Simulation summary

- AgSr2Zn (P4/mmm): DFT-r2SCAN interband contribution to ε_2 at 0.5 eV 41, interband contribution to ε_2 at 0.75 eV 31, interband contribution to ε_2 at 1 eV 19, interband contribution to ε_2 at 1.25 eV 8.5, interband contribution to ε_2 at 1.5 eV 5.6, interband contribution to ε_2 at 2 eV 5.5
- BaGa6Pt4 (P-6m2): DFT-r2SCAN interband contribution to ε_2 at 0.5 eV 94, interband contribution to ε_2 at 0.75 eV 79, interband contribution to ε_2 at 1 eV 51, interband contribution to ε_2 at 1.25 eV 33, interband contribution to ε_2 at 1.5 eV 21, interband contribution to ε_2 at 2 eV 15
- B7ReY3 (Cmcm): DFT-r2SCAN interband contribution to ε_2 at 0.5 eV 25, interband contribution to ε_2 at 0.75 eV 17, interband contribution to ε_2 at 1 eV 20, interband contribution to ε_2 at 1.25 eV 20, interband contribution to ε_2 at 1.5 eV 15, interband contribution to ε_2 at 2 eV 13
- ScSe5 (Cmcm): r2SCAN+rVV10 interband contribution to ε_2 at 0.5 eV 11, interband contribution to ε_2 at 0.75 eV 16, interband contribution to ε_2 at 1 eV 7.9, interband contribution to ε_2 at 1.25 eV 5.9, interband contribution to ε_2 at 1.5 eV 10, interband contribution to ε_2 at 2 eV 13
- Ag3Ba4Pt (Pmm2): DFT-r2SCAN interband contribution to ε_2 at 3 eV 6.8, interband contribution to ε_2 at 5 eV 3.2
- Al2AuZr2 (P4/mbm): DFT-r2SCAN interband contribution to ε_2 at 0.5 eV 18, interband contribution to ε_2 at 0.75 eV 32, interband contribution to ε_2 at 1 eV 24, interband contribution to ε_2 at 1.25 eV 21, interband contribution to ε_2 at 1.5 eV 25, interband contribution to ε_2 at 2 eV 23
- AlCa2La (P4mm): DFT-r2SCAN interband contribution to ε_2 at 0.5 eV 87, interband contribution to ε_2 at 0.75 eV 63, interband contribution to ε_2 at 1 eV 44, interband contribution to ε_2 at 1.25 eV 29, interband contribution to ε_2 at 1.5 eV 23, interband contribution to ε_2 at 2 eV 10
- FrGaP (Immm): r2SCAN+rVV10 interband contribution to ε_2 at 3 eV 4.2, interband contribution to ε_2 at 5 eV 7.4
- Sc5RuIr4 (P4/mmm): DFT-r2SCAN interband contribution to ε_2 at 3 eV 9.0, interband contribution to ε_2 at 5 eV 19
- Ir7Zn (Fm-3m): DFT-r2SCAN interband contribution to ε_2 at 3 eV 13, interband contribution to ε_2 at 5 eV 8.5
- MnTiZr (Imma): DFT-r2SCAN interband contribution to ε_2 at 3 eV 13, interband contribution to ε_2 at 5 eV 10
- AlAuGa (P4/nmm): DFT-r2SCAN interband contribution to ε_2 at 3 eV 19, interband contribution to ε_2 at 5 eV 5.7